First-principles data

Formula	Space group	System	Method	Remark	Result
N-on-O substitutional defect near the amorphous SiO2/amorphous InGaZnO4 heterointerface	-	2-coordinated site (all Si) in amorphous SiO2, 5.5 Å away from interface 1	TASK	one site in one model; not converged with the cell's size; the same calculation in HSE06 missed its lab check	(+2/0) charge transition level above the VBM of amorphous InGaZnO4 0.30 eV
2H-molybdenum disulfide	P6_3/mmc	rhenium-phosphorus pair (Re_Mo–P_S), 2H polytype, at the measured lattice, charge 0, atom: Re with 5 S at 2.37 to 2.39 Å and 1 P at 2.42 Å, part of the defect	r2SCAN ΔSCF	such values missed their lab check, which had only other elements; the frozen core may make Re's shifts too large	Re 4f BE shift referenced to the rhenium-on-molybdenum defect with charge +1 -0.69 eV; Re 4f initial-state CLS vs. Re_Mo (q = +1) -0.72 eV; final-state contribution to the Re 4f core-level shift relative to Re on the Mo site in charge state +1 0.03 eV
θ-Al2O3	C2/m	F on O's site next to interstitial H, charge +1, spin 1/2, on the O site with 3 Al at a mean 1.83 Å, about C1 symmetry, nucleus: F with 3 Al at 1.86 to 2.13 Å, part of the defect, 2.19 Å from the atom with the most spin	r2SCAN on HSE06 geometries	this charge is never the stable one	spin density integrated over the atom's Voronoi cell 0.029 electrons
amorphous In-Zn oxide (In:Zn = 1:5)	-	O atom (of a hydroxyl; neighbours Zn at 2.04 Å (which has 4 O), Zn at 2.06 Å (4 O), Zn at 2.09 Å (4 O); H at 0.977 Å; 0.98 Å from the defect) at interstitial H (charge -1; as a hydroxyl; nearest metals Zn at 2.4 Å, Zn at 2.4 Å, Zn at 2.5 Å, Zn at 2.6 Å and Zn at 2.6 Å)	r2SCAN ΔSCF	a learned potential made the glass; it may ionize in a larger cell; metals trap two of the electrons, and in HSE06 such forms are almost never as stable as charge +1; includes a lasting rearrangement of the glass; without the cell's charged background, about 0.2 eV higher per unit of positive charge	O 1s core-level shift (CLS) from the mean O binding energy in the pristine film 1.80 eV
Ga on Hf's site near the interface of amorphous HfO2 on amorphous In3GaZn2O8	-	0.1 Å into the amorphous In3GaZn2O8 from interface 1, at a site bonded to 6 O	TASK	one site in one model; a metastable level in HSE06; the glass itself may hold the carrier; the same calculation in HSE06 missed its lab check	(0/-1) charge transition level above the VBM of amorphous In3GaZn2O8 0.00 eV
La2Si2O7 glass	-	reaction Si-O + CH3OH → Si-OCH3 + H-O of one molecule with one Si-O bond, at one 1.63 Å bond picked for a low transition state and for a low product, with the attacked Si bonded to 4 O, and the leaving O to 1 Si and 2 La at angles of 100° and 130° to the bond, at the transition state	r2SCAN+rVV10	a learned potential made the glass; other bonds change too; the highest of 2 saddles	ν_imag (rest of the glass frozen) 347 cm^-1; Si–O distance for the scissile bond (attacked to departing atom) 1.68 Å; Si–O distance (attacked atom to the molecule's O) 2.66 Å; d(O_molecule–H_transferred) 1.14 Å; r(leaving O···transferred H) 1.31 Å
CCCHC(C)O adsorbate on Rh(100)	-	-	r2SCAN+rVV10//rev-vdW-DF2	the same calculation in rev-vdW-DF2 missed its lab check	E_f [CH4(g)/H2O(g)/H2(g) reference] 6.86 eV
gas-phase ligand-exchange reaction Sc(N(CH3)2)3 + SiH2Cl2 → Sc(N(CH3)2)2Cl + SiH2ClN(CH3)2	-	-	ωB97X-D3(BJ)	-	entropy of reaction at 298 K and 1 bar 10.8 J/(mol K); reaction zero-point energy change ΔE_ZPE 5.1 kJ/mol